First-principles data

When SiH$_{2}$CH$_{3}$* on Si-terminated TiSi$_{2}$(021) (C49 phase, cell with a < c < b) is calculated with rev-vdW-DF2 (remark: this method missed its lab check), the formation energy (against CH4(g), SiH4(g) and H2(g)) is -0.82 eV.

When an isolated slab with 5 metal-atom layers built from bulk ferroelectric Pca21 ZrO$_{2}$ in the (111) orientation (bulk P along [001], 2 surface oxygen per face per 46 Å² cell replaced, each by 2 fluorine atoms) is calculated with r2SCAN+rVV10 (remark: not checked against measurements; it may have no barrier to the lower form; only metastable; the k-mesh can miss a band edge), the electron affinity (from the bulk band edge, polarization's positive face) is 3.86 eV and the electron affinity (from the bulk band edge, polarization's negative face) is 5.16 eV.

When an O atom (bonded to 3 Zn; to 1 In and 3 Zn without the defect; 3.11 Å from the defect) at interstitial H (charge -1; as a hydroxyl; nearest metals Zn at 2.7 Å, In at 2.7 Å, In at 2.8 Å, Zn at 2.8 Å and In at 3.0 Å) in amorphous In-Zn mixed oxide with a molar In-to-Zn ratio of 1:1 is calculated with HSE06 on r2SCAN geometries (remark: such values missed their lab check; a learned potential made the glass; it may ionize in a larger cell; metals trap two of the electrons, and in HSE06 such forms are almost never as stable as charge +1; includes a lasting rearrangement of the glass), the quadrupole coupling C_Q of ¹⁷O is 3.46 MHz.

When the (H$_{\mathrm{i}}$ + La$_{\mathrm{Hf}}$) complex in HfZrO$_{4}$ (Pc) (polar orthorhombic phase, Hf and Zr in alternate (001) planes, charge 0, C1 symmetry, atom: the defect's H, with 1 O, 1 Zr, 1 Hf and 1 La as neighbours) is calculated with r2SCAN meta-GGA, the single-atom (Einstein) wavenumber (stiffest axis, with all other atoms held) is 3478 cm-1, the single-atom (Einstein) wavenumber (middle axis, with all other atoms held) is 922 cm-1 and the single-atom (Einstein) wavenumber (softest axis, with all other atoms held) is 666 cm-1.

When an O atom (bonded to 1 In, 1 Ga and 1 Zn; 2.75 Å from the defect) at an O vacancy holding one H (charge +1; as H on metal; the missing O was bonded to 2 In and 1 Ga; nearest metals Ga at 1.8 Å, In at 2.2 Å, In at 2.4 Å, Ga at 3.4 Å and Zn at 3.5 Å) in amorphous In-Ga-Zn oxide (In:Ga:Zn = 3:1:2) is calculated with r2SCAN meta-GGA (remark: not checked against measurements; a learned potential made the glass; without the cell's charged background, about 0.2 eV higher per unit of positive charge; with the core hole its sign may differ), the initial-state O 1s binding-energy shift (relative to its element's mean in the defect-free film) is 0.33 eV and the initial-state O 1s binding-energy shift (relative to the same atom without the defect) is 0.10 eV.

When a C atom (bonded to 3 C) of intact adsorbed benzaldehyde on a-Al$_{2}$O$_{3}$ (7.2 OH/nm²) (adsorbed at a surface density of 0.90 × 10¹⁴ per cm²) is calculated with r2SCAN ΔSCF on r2SCAN+rVV10 geometries (remark: not checked against measurements; one small patch, and a learned potential made the glass; the surface is metastable, as it has a lower form), the initial-state part of the C 1s shift (relative to C bonded to 3 C in gaseous benzaldehyde) is 0.98 eV.

We ran HSE06-D3(BJ)//r2SCAN+rVV10 on tetrakis(tert-butoxo)hafnium adsorbed on a full inhibitor layer of acetylacetone (enol) (bound by Hacac + NH2* → C5H7O2* + NH3; 3.4 per nm²), less one molecule per cell, on amorphous Si3N4 with 4.3 NH2 and 4.3 NH per nm² (1.16 nm² cell) (remark: not checked against measurements; crowded by its periodic images; one patch of a glass that a learned potential made; the slab has a lower form) and found that its molecular adsorption energy (negative if bound) is -1.32 eV.

We ran RPBE//r2SCAN+rVV10 on the reaction Y* + F* + C2H6(g) → Y(C2H5)* + HF(g) at a top Y atom (originally bonded to 8 F) on (010) YF$_{3}$ (1.66 nm² surface cell) (remark: not checked against measurements) and found that its reaction energy of the ligand's uptake is 3.16 eV.